At the r2SCAN meta-GGA level, CaGa3Sc in Cmcm shows a Sc quadrupolar coupling constant CQ (absolute value) of 8.94 MHz and a highest nuclear quadrupole resonance frequency of scandium of 1.91 MHz.
At the r2SCAN meta-GGA level, K2ZnF4 in I4/mmm shows a Zn quadrupolar coupling constant CQ (absolute value) of 5.55 MHz and a highest nuclear quadrupole resonance frequency of zinc of 1.66 MHz.
At the r2SCAN meta-GGA level, Sr5V3O12Br in P63/m shows a Br quadrupolar coupling constant CQ (absolute value) of 19.3 MHz and a highest nuclear quadrupole resonance frequency of bromine of 9.64 MHz.
According to r2SCAN meta-GGA, O2Ti in P3_121 has an O quadrupolar coupling constant CQ (absolute value) of 1.07 MHz and a highest nuclear quadrupole resonance frequency of oxygen of 0.319 MHz.
According to r2SCAN+rVV10, C6H10CuN2O6S in P-1 has a S quadrupolar coupling constant CQ (absolute value) of 38.7 MHz and a highest nuclear quadrupole resonance frequency of sulfur of 21.3 MHz.
At the r2SCAN meta-GGA level, BiMg2O6P in Cmcm shows a Mg quadrupolar coupling constant CQ (absolute value) of 6.39 MHz, a highest nuclear quadrupole resonance frequency of magnesium of 1.85 MHz, an EFG tensor eigenvalue Vzz for P of -1.05 ×10²¹ V/m² and an electric field gradient asymmetry η at the phosphorus nucleus of 0.25.
At the r2SCAN meta-GGA level, Zn2Ga3Al in Cmmm shows an Al quadrupolar coupling constant CQ (absolute value) of 7.56 MHz and a highest nuclear quadrupole resonance frequency of aluminum of 2.27 MHz.
At the r2SCAN+rVV10 level, Ag3Te8Y3Zr in R-3m shows a Zr quadrupolar coupling constant CQ (absolute value) of 6.87 MHz and a highest nuclear quadrupole resonance frequency of zirconium of 2.06 MHz.
According to r2SCAN meta-GGA, MgNb2Pt9 in P4/mmm has a Nb quadrupolar coupling constant CQ (absolute value) of 4.65 MHz and a highest nuclear quadrupole resonance frequency of niobium of 0.776 MHz.
At the r2SCAN meta-GGA level, Co4Si2Zr in P4_2/mnm shows a Co quadrupolar coupling constant CQ (absolute value) of 14.6 MHz, a highest nuclear quadrupole resonance frequency of cobalt of 2.81 MHz, an EFG tensor eigenvalue Vzz for Si of -1.08 ×10²¹ V/m² and an electric field gradient asymmetry η at the silicon nucleus of 0.08.
At the r2SCAN+rVV10 level, MnNaPaSe4 in Imma shows a Mn quadrupolar coupling constant CQ (absolute value) of 15.0 MHz and a highest nuclear quadrupole resonance frequency of manganese of 4.18 MHz.
At the r2SCAN meta-GGA level, AlMg2Si2 in P4/mbm shows an Al quadrupolar coupling constant CQ (absolute value) of 4.30 MHz, a highest nuclear quadrupole resonance frequency of aluminum of 1.29 MHz, an EFG tensor eigenvalue Vzz for Si of 0.91 ×10²¹ V/m² and an electric field gradient asymmetry η at the silicon nucleus of 0.54.
According to r2SCAN meta-GGA, Ba2LaNbO6 in P21/c has a La quadrupolar coupling constant CQ (absolute value) of 24.1 MHz, a highest nuclear quadrupole resonance frequency of lanthanum of 4.92 MHz, an EFG tensor eigenvalue Vzz for Nb of -0.83 ×10²¹ V/m², an electric field gradient asymmetry η at the niobium nucleus of 0.98, a Nb quadrupolar coupling constant CQ (absolute value) of 6.38 MHz and a highest nuclear quadrupole resonance frequency of niobium of 0.977 MHz.
At the r2SCAN meta-GGA level, Al3AuSi2Sr3 in P-62m shows an Al quadrupolar coupling constant CQ (absolute value) of 4.18 MHz, a highest nuclear quadrupole resonance frequency of aluminum of 1.24 MHz, an EFG tensor eigenvalue Vzz for Si of -6.15 ×10²¹ V/m² and an electric field gradient asymmetry η at the silicon nucleus of 0.00.
At the r2SCAN meta-GGA level, In3RuSc2 in P6_3/mmc shows a Ru quadrupolar coupling constant CQ (absolute value) of 19.1 MHz, a highest nuclear quadrupole resonance frequency of ruthenium of 5.72 MHz, an EFG tensor eigenvalue Vzz for In of -14.7 ×10²¹ V/m², an electric field gradient asymmetry η at the indium nucleus of 0.31, an In quadrupolar coupling constant CQ (absolute value) of 275 MHz and a highest nuclear quadrupole resonance frequency of indium of 45.4 MHz.
At the r2SCAN meta-GGA level, Ca2Ir4MnSi3 in P-4m2 shows a Mn quadrupolar coupling constant CQ (absolute value) of 9.74 MHz and a highest nuclear quadrupole resonance frequency of manganese of 2.92 MHz.